- Li2 Nb1 O6 Ta1 (space group R3̄), (0001) in-plane biaxial strain of +2.4%: PBE out-of-plane strain normal to (0001) -1.626 %
- Mg1 O2 Zn1 (space group R3̄m), (0001) in-plane biaxial strain of -1%: PBE out-of-plane strain normal to (0001) 0.573 %
- Ge1 Si4 (space group R3m), (0001) in-plane biaxial strain of -1.5%: PBEsol out-of-plane strain normal to (0001) 0.682 %
- Ge1 O3 Ti1 (space group R3̄), (0001) in-plane biaxial strain of -1%: rev-vdW-DF2 out-of-plane strain normal to (0001) 0.953 %
- Mo2SeTe3 (space group P-6m2), +0.5% biaxial strain in the (0001) plane: rev-vdW-DF2 out-of-plane strain normal to (0001) -0.239 %
- Ba1 Mg1 Na2 O8 P2 (space group P3̄), (0001) in-plane biaxial strain of -1.5%: PBE out-of-plane strain normal to (0001) 1.122 %
- Al1 Ga1 (space group P3̄m1), (0001) in-plane biaxial strain of +3.6%: PBE (remark: doubtful) out-of-plane strain normal to (0001) -4.573 %
- Ce1 In1 Pt1 (space group P6̄2m), (0001) in-plane biaxial strain of +0.5%: LDA out-of-plane strain normal to (0001) -0.679 %
- TaWS3Se (space group P3m1), -2% biaxial strain in the (0001) plane: PBE+D3(BJ) out-of-plane strain normal to (0001) 0.598 %
- Al1 Bi2 Fe1 O6 (space group R3), (0001) in-plane biaxial strain of -0.75%: PBE out-of-plane strain normal to (0001) 0.411 %
- CdZnSSe (space group P3m1), +1% biaxial strain in the (0001) plane: PBE out-of-plane strain normal to (0001) -0.698 %
- Cd2 Ga1 In3 O8 (space group R3̄m), (0001) in-plane biaxial strain of -0.8%: PBE out-of-plane strain normal to (0001) 0.695 %
- Al1 Hf2 N3 Ti2 (space group P6₃/mmc), (0001) in-plane biaxial strain of -2%: r2SCAN out-of-plane strain normal to (0001) 1.354 %
- Al1 In3 O6 (space group R3), (0001) in-plane biaxial strain of +0.8%: LDA out-of-plane strain normal to (0001) -0.762 %
- C5 Hf1 Nb3 W1 (space group R3m), (0001) in-plane biaxial strain of +0.5%: PBEsol out-of-plane strain normal to (0001) -0.341 %
- Nb1 S7 Se1 Ta3 (space group P3m1), (0001) in-plane biaxial strain of -3%: PBE+D3(BJ) out-of-plane strain normal to (0001) 1.121 %